Computed values

According to DFT-PBEsol, the (001) surface plane of CaScAuTe3 (space group No. 11) (9.6-Å-thick slab) has a CBM depth below vacuum of 4.33 eV.